monoclinic LaYFe2CGe2 (space group No. 8) by r2SCAN meta-GGA -> calculated band gap 0.00 eV
hexagonal cuprous cyanide (CuCN) (space group No. 183), in the AuCN lattice by DFT-LDA -> calculated band gap 2.73 eV